Calculated properties

We ran PBEsol on the (11-20) surface of InNbSi2 (space group R3m) (5.2 Å film) and found that its mean density of states in a window of roughly ±0.2 eV centred on EF is 0.500 states/eV per atom.